First-principles data

Q: What does r2SCAN-D4//PBE0-D3(BJ) give for the gas-phase reaction Hf(NHEt)(NMe2)3 → Hf(NH2)(NMe2)3 + C2H4 (remark: not checked against measurements)?
A: The enthalpy of activation at 298 K (one step) is 263.3 kJ mol⁻¹.

Q: What does CCSD(T)//ωB97X-D3(BJ) give for the gas-phase addition VOCl3 + H2 → VH(OH)Cl3 (remark: not checked against measurements; its basis overbinds saddles with such heavy atoms, so the barrier is probably too low)?
A: The ΔH‡ (298 K, singlet path, vs. separated reactants) is 201.0 kJ mol⁻¹.

Task: estimate the ωB97M-V//ωB97X-D3(BJ) result for the gas-phase abstraction Ir(EtCp)(chd) + CH3 → Ir(cyclo[C(CHCH3)CHCHCHCH])(chd) + CH4 (chd: 1,3-cyclohexadiene) (remark: this method missed its lab check on activation energies).
Answer: activation enthalpy at 298 K relative to the separated reactants on the doublet surface 39.0 kJ mol⁻¹

Task: estimate the ωB97M-V//PBE0-D3(BJ) in PySCF result for the gas-phase reaction SiMe3(NMe2) + H2O → SiMe3(OH) + HNMe2 (remark: not checked against measurements; the barrier from the reactants' complex may be much higher).
Answer: apparent enthalpy barrier of the single step at 298 K, relative to infinitely separated reactants 79.3 kJ mol⁻¹

Q: What does ωB97M(2)//PBE0-D3(BJ) give for the gas-phase reaction SnMe(NMe2)3 → SnHMe(NMe2)2 + MeN=CH2 (remark: not checked against measurements)?
A: The enthalpy of activation at 298 K (one step) is 240.6 kJ mol⁻¹.

Task: estimate the CCSD(T)//ωB97X-D3(BJ) result for PtCl2(CO) + Si2H6 → Pt(SiH3)2Cl2(CO) (gas phase, oxidative addition) (remark: the same calculation in ωB97M-V missed its lab check on activation energies; its basis overbinds saddles with such heavy atoms, so the barrier is probably too low).
Answer: ΔH‡ (298 K, singlet path, vs. separated reactants) -75.6 kJ mol⁻¹

Task: estimate the r2SCAN-D4//ωB97X-D3(BJ) result for the gas-phase reaction MoF6 + C6H5OH → Mo(OC6H5)F5 + HF (second reactant: a molecular model of a phenolic hydroxyl; surface modeled: an oxidised carbon mask, or a resist) (remark: not checked against measurements).
Answer: ΔH‡ (298 K, singlet path, vs. separated reactants) 38.6 kJ mol⁻¹

Q: What does PW6B95-D3(BJ)//ωB97X-D3(BJ) give for the gas-phase reaction Mo(MeCp)(CO)(NO) + cyclo[NHSiH2NHSiH2] → MoH(cyclo[NSiH2NHSiH2])(MeCp)(CO)(NO) (second reactant: a molecular model of a silazane ring of two Si; surface modeled: silicon nitride) (remark: not checked against measurements; a structure keeps a stray imaginary mode)?
A: The ΔH‡ (298 K, singlet path, vs. separated reactants) is -17.0 kJ mol⁻¹.

Q: What does r2SCAN+rVV10//PBE0-D3(BJ) give for the gas-phase reaction SiCl3OCH(CH2N(CH3)2)(CH3) → CH3N(CH3)CH2CHCH2 + SiCl3OH (remark: the same calculation in ωB97M-V missed its lab check on main-group barriers)?
A: The activation enthalpy at 298 K (one step) is 208.0 kJ mol⁻¹.

Task: estimate the r2SCAN-D4//PBE0-D3(BJ) result for the gas-phase reaction BiH2(NHMe) → BiH3 + HN=CH2 (remark: not checked against measurements).
Answer: enthalpy of activation at 298 K (one step) 268.3 kJ mol⁻¹

Q: What does CCSD(T)//PBE0-D3(BJ) give for the gas-phase reaction AlEt2Cl + NH3 → AlEtCl(NH2) + C2H6 (remark: not checked against measurements; the barrier from the reactants' complex may be much higher)?
A: The apparent enthalpy barrier of the single step at 298 K, relative to infinitely separated reactants is 15.0 kJ mol⁻¹.

Task: estimate the PBE0-D3(BJ)//ωB97X-D3(BJ) result for NbBr5 + SiH4 → Nb(SiH3)Br4 + HBr (silylation, gas phase) (remark: not checked against measurements).
Answer: ΔH‡ (298 K, singlet path, vs. separated reactants) 93.6 kJ mol⁻¹

Q: What does ωB97M(2)//PBE0-D3(BJ) give for the gas-phase reaction Nb(NEtMe)5 + H2O → Nb(NEtMe)4(OH) + HNEtMe (remark: not checked against measurements; the reactants first form a complex; the barrier from the reactants' complex may be much higher)?
A: The apparent enthalpy barrier of the single step at 298 K, relative to infinitely separated reactants is -4.2 kJ mol⁻¹.

Task: estimate the ωB97M(2)//ωB97M-V result for the gas-phase reaction Zr(iPr)4 → ZrH(iPr)3 + propene (remark: not checked against measurements; the saddle lies below the separated products).
Answer: enthalpy of activation at 298 K (one step) 98.3 kJ mol⁻¹

Q: What does r2SCAN-D4//PBE0-D3(BJ) give for the gas-phase reaction In(iPr)Cl2 → InHCl2 + propene (remark: not checked against measurements)?
A: The enthalpy of activation at 298 K (one step) is 196.2 kJ mol⁻¹.

Q: What does r2SCAN-D4//PBE0-D3(BJ) give for the gas-phase reaction HfCl3(NiPr2) → HfHCl3 + iPrN=CMe2 (remark: not checked against measurements; the saddle lies below the separated products)?
A: The enthalpy of activation at 298 K (one step) is 164.4 kJ mol⁻¹.

Q: What does CCSD(T)//PBE0-D3(BJ) give for the gas-phase reaction MoCpMe(CO)3 + SiH4 → MoCpH(CO)3 + SiH3Me (remark: not checked against measurements; oxidative addition wasn't searched)?
A: The apparent enthalpy barrier of the single step at 298 K, relative to infinitely separated reactants is 203.2 kJ mol⁻¹.

Q: What does PW6B95-D3(BJ)//ωB97X-D3(BJ) give for the gas-phase reaction HfCp2Cl2 + C6H5OH → Hf(OC6H5)CpCl2 + CpH (second reactant: a molecular model of a phenolic hydroxyl; surface modeled: an oxidised carbon mask, or a resist) (remark: not checked against measurements; part of the path wasn't followed, so the barrier may be higher)?
A: The ΔH‡ (298 K, singlet path, vs. separated reactants) is 74.6 kJ mol⁻¹.

Q: What does ωB97M-V//PBE0-D3(BJ) give for the gas-phase reaction GaMe3 + HF → GaMe2F + CH4 (remark: not checked against measurements; the barrier from the reactants' complex may be much higher)?
A: The apparent enthalpy barrier of the single step at 298 K, relative to infinitely separated reactants is 13.3 kJ mol⁻¹, the ΔG‡ (298 K, 1 bar), one step, relative to separated reactants is 54 kJ mol⁻¹, the ΔG‡ (500 K, 1 bar), one step, relative to separated reactants is 82 kJ mol⁻¹ and the ΔG‡ (700 K, 1 bar), one step, relative to separated reactants is 111 kJ mol⁻¹.

Q: What does PW6B95-D3(BJ)//ωB97X-D3(BJ) give for the gas-phase protolysis MoH2Cp2 + HCl → MoHCp2Cl + H2 (remark: the same calculation in ωB97M-V missed its lab check on activation energies)?
A: The ΔH‡ (298 K, singlet path, vs. separated reactants) is 93.5 kJ mol⁻¹.

Q: What does PW6B95-D3(BJ)//ωB97X-D3(BJ) give for the gas-phase reaction CH3CH2SH + cyclo[CH2SiH2CH2SiH2] → CH3CH2SSiH2CH2SiH2CH3 (second reactant: a molecular model of a carbosilane ring of two Si; surface modeled: a low-k organosilicate) (remark: not checked against measurements)?
A: The ΔH‡ (298 K, singlet path, vs. separated reactants) is 158.6 kJ mol⁻¹.

Q: What does PBE0-D3(BJ)//ωB97X-D3(BJ) give for the gas-phase reaction Ga(C2H5)3 + CH3OH → Ga(C2H5)2(CH3O) + C2H6 (remark: the same calculation in ωB97M-V missed its lab check on activation energies)?
A: The ΔH‡ (298 K, singlet path, vs. separated reactants) is 22.8 kJ mol⁻¹.

Task: estimate the r2SCAN-D4//ωB97X-D3(BJ) (ωB97X-V for some structures) result for the gas-phase reaction Ru(C6H6) + Si(NH2)4 → RuH(NHSi(NH2)3)(C6H6) (second reactant: a molecular model of an amino group; surface modeled: silicon nitride) (remark: not checked against measurements; another of the model's groups binds in the highest saddle, which may lie too low).
Answer: ΔH‡ (298 K, singlet path, vs. separated reactants) -110.8 kJ mol⁻¹

Q: What does ωB97M-V//PBE0-D3(BJ) give for the gas-phase reaction GaH2Br → GaH + HBr (remark: not checked against measurements)?
A: The enthalpy of activation at 298 K (one step) is 215.7 kJ mol⁻¹, the Δ‡G (one step, 298 K, 1 bar) is 213 kJ mol⁻¹, the Δ‡G (one step, 500 K, 1 bar) is 211 kJ mol⁻¹ and the Δ‡G (one step, 700 K, 1 bar) is 209 kJ mol⁻¹.

Task: estimate the CCSD(T)//ωB97X-D3(BJ) result for the abstraction AlCl3(g) + SiCl3(g) → AlCl2(g) + SiCl4(g) (remark: the same calculation in ωB97M-V missed its lab check on activation energies).
Answer: activation enthalpy at 298 K relative to the separated reactants on the doublet surface 44.0 kJ mol⁻¹

Q: What does ωB97M-V//ωB97X-D3(BJ) give for the gas-phase silylation AlH(CH3)2 + Si2H6 → Al(SiH3)(CH3)2 + SiH4 (remark: not checked against measurements)?
A: The ΔH‡ (298 K, singlet path, vs. separated reactants) is 65.9 kJ mol⁻¹.

Task: estimate the CCSD(T)//ωB97X-D3(BJ) result for the homogeneous gas-phase ligand metathesis ZrCl4 + SiH3N(CH3)2 → Zr(N(CH3)2)Cl3 + SiH3Cl (remark: not checked against measurements; its basis overbinds saddles with such heavy atoms, so the barrier is probably too low).
Answer: ΔH‡ (298 K, singlet path, vs. separated reactants) 19.6 kJ mol⁻¹

Q: What does r2SCAN-D4//ωB97X-D3(BJ) give for the gas-phase reaction Hf(CH3)2Cp2 + B(OH)(OSiH3)2 → Hf(OB(OSiH3)2)(CH3)Cp2 + CH4 (second reactant: a molecular model of boron's hydroxyl; surface modeled: silica) (remark: not checked against measurements)?
A: The ΔH‡ (298 K, singlet path, vs. separated reactants) is 14.2 kJ mol⁻¹.

Q: What does ωB97M-V//PBE0-D3(BJ) give for the gas-phase reaction AlH(CH3)2 → AlH(CH2) + CH4 (remark: this method missed its lab check on main-group barriers)?
A: The activation enthalpy at 298 K (one step) is 324.9 kJ mol⁻¹.

Task: estimate the r2SCAN-D4//PBE0-D3(BJ) result for the gas-phase reaction SnCl3(OiPr) → SnCl3(OH) + propene (remark: not checked against measurements).
Answer: enthalpy of activation at 298 K (one step) 204.9 kJ mol⁻¹

Q: What does ωB97M-V//PBE0-D3(BJ) give for the gas-phase reaction Zr(MeCp)2Me(OMe) + NH3 → Zr(MeCp)Me(NH2)(OMe) + MeCpH (remark: not checked against measurements; the barrier from the reactants' complex may be much higher)?
A: The apparent enthalpy barrier of the single step at 298 K, relative to infinitely separated reactants is 143.9 kJ mol⁻¹, the ΔG‡ (298 K, 1 bar), one step, relative to separated reactants is 187 kJ mol⁻¹, the ΔG‡ (500 K, 1 bar), one step, relative to separated reactants is 219 kJ mol⁻¹ and the ΔG‡ (700 K, 1 bar), one step, relative to separated reactants is 250 kJ mol⁻¹.

Q: What does PW6B95-D3(BJ)//ωB97X-D3(BJ) give for the vapor-phase conversion of Ti(CH3)Cl3 and Si2H6 into TiH(CH3)Cl2 and SiH3SiH2Cl by exchange of ligands (remark: not checked against measurements; the saddle lies below the separated products)?
A: The ΔH‡ (298 K, singlet path, vs. separated reactants) is 107.1 kJ mol⁻¹.